optB86b-vdW predicts that a rhombohedral-stacked MoS2 bilayer in the AbA BcB configuration (under a vertical pressure of 2 GPa, sites lettered from the bottom, anions in capitals) (remark: not checked against measurements) has an electrostatic potential difference (vacuum above minus vacuum below) of -87.8 mV, an interlayer shear mode (SM) frequency for rigid layers of 29.1 cm-1, an out-of-plane rigid-layer mode frequency of 48.9 cm-1, a valence-band splitting Δv(K) between the two highest bands of 97 meV and a ⟨φ⟩_top − ⟨φ⟩_bottom (layer averages of the electrostatic potential at the atoms) of -85.1 mV. HSE06-D3(BJ) on r2SCAN+rVV10 geometries gives the WSe2 (bottom)/MoSSe (top) bilayer with stacking sequence AbA CbC and Se-Mo-S planes in ascending order (sites lettered from the bottom, anions in capitals, strained to a common lattice) (remark: not checked against measurements) an electrostatic potential difference (vacuum above minus vacuum below) of -789.3 mV.